DFT-LDA gives orthorhombic HfNb3O8 (Immm) a formation energy of -3.19 eV/atom.

MACE-MPA-0 (machine-learned potential) predicts that tetragonal Na6O2ClI (P4/mmm) has a formation energy of -1.46 eV/atom.

SevenNet-0 (machine-learned potential) predicts that tetragonal Sr2PbSnO6 (I4/m) has a formation energy of -1.98 eV/atom.

r2SCAN meta-GGA gives orthorhombic CaMgCo2Al8 (Cmmm) (remark: doubtful: it includes the strain energy of another functional's geometry) a formation energy of -0.30 eV/atom.

r2SCAN meta-GGA predicts that perovskite NaSbO3 (initial structure: Pnma) has a formation energy of -1.81 eV/atom.

DFT (PBE) gives trigonal W3TiS6Se2 (P3m1) (remark: doubtful: it includes the strain energy of another functional's geometry) a formation energy of -0.84 eV/atom.

DFT (PBEsol) predicts that K4CuP2 (R-3m) has a formation energy of -0.25 eV/atom.

MS2 gives VP2 (C2/m) (remark: doubtful: it includes the strain energy of another functional's geometry) a formation energy of -0.63 eV/atom.

PBE+D4 predicts that monoclinic Ga7P4Sb3 (Cm) (ordering with Cm symmetry, 57% of pairs unlike) (remark: doubtful: it includes the strain energy of another functional's geometry) has a formation energy of -0.21 eV/atom.

DFT (PBEsol) predicts that orthorhombic HfVNb2N4 (Pmm2) has a formation energy of -1.42 eV/atom.

PET-OMat-S (machine-learned potential) predicts that rhombohedral Au3CuI4 (R-3m) has a formation energy of 0.04 eV/atom.

DFT (PBE) gives cubic Dy4Fe6RhGe6 (Im-3m) a formation energy of -0.48 eV/atom.

r2SCAN meta-GGA predicts that monoclinic Nb2TiVO8 (Cm) (remark: doubtful: it includes the strain energy of another functional's geometry) has a formation energy of -2.87 eV/atom.

DFT (PBE) gives orthorhombic Hf2ZrSiO8 (Amm2) (remark: doubtful: it includes the strain energy of another functional's geometry) a formation energy of -3.10 eV/atom.

SevenNet-l3i5 (machine-learned potential) gives rhombohedral Cs4AlNbBr12 (R-3m) a formation energy of -1.48 eV/atom.

PET-OMAD-S+D3(BJ) (machine-learned potential) gives monoclinic In3Ga3Se5Te (Cm) a formation energy of -0.42 eV/atom.

rev-vdW-DF2 gives B1 GeC a formation energy of 1.19 eV/atom.

MACE-MPA-0 (machine-learned potential) predicts that cubic ZnCdIn4O8 (F-43m) has a formation energy of -1.63 eV/atom.

DFT (PBE) gives orthorhombic InAlAsSb (Pmm2) (remark: doubtful: it includes the strain energy of another functional's geometry) a formation energy of 0.09 eV/atom.

PW91 predicts that trigonal Cs4BiTaCl12 (P-3m1) has a formation energy of -1.85 eV/atom.

revPBE predicts that La2NiCuSb4 (P-4m2) has a formation energy of -0.67 eV/atom.

PET-MAD-S 1.6 (machine-learned potential) gives orthorhombic Ga2NP (Pmc21) a formation energy of -0.41 eV/atom.

DFT (PBE) gives trigonal PbSi4C3Ge2 (P3m1) a formation energy of 0.14 eV/atom.

PET-OMat-S (machine-learned potential) predicts that Mn2STe (R-3m) has a formation energy of -0.28 eV/atom.

PBE+D3(BJ) predicts that hexagonal MoReSe4 (P-6m2) has a formation energy of -0.38 eV/atom.

r2SCAN meta-GGA predicts that monoclinic Fe3Co5 (Pm) (remark: doubtful: it includes the strain energy of another functional's geometry) has a formation energy of -0.07 eV/atom.

DFT-LDA gives hexagonal Cd4HgSe5 (P63mc) a formation energy of -0.46 eV/atom.

SevenNet-0 (machine-learned potential) gives tetragonal HfZrS4 (P-4m2) a formation energy of -1.39 eV/atom.

MACE-MPA-0+D3(BJ) (machine-learned potential) gives hexagonal W2S3Se (P-6m2) (ordering with P-6m2 symmetry, 15% of pairs unlike) a formation energy of -0.85 eV/atom.

DFT (PBE) predicts that Mo2S3Se (P3m1) (remark: doubtful: it includes the strain energy of another functional's geometry) has a formation energy of -0.82 eV/atom.

PET-MAD-S 1.6 (machine-learned potential) gives orthorhombic Cd4ZnTe5 (Imm2) a formation energy of -0.58 eV/atom.

r2SCAN meta-GGA predicts that orthorhombic YNbO4 (Cmmm) has a formation energy of -3.35 eV/atom.